First-principles data

ZnO [R3m], +1.5% uniaxial strain along [0001] by PBEsol+D3(BJ) => computed smallest direct gap 0.865 eV; vs observed: unstrained ZnO (wurtzite, P63mc): band gap 3.2 eV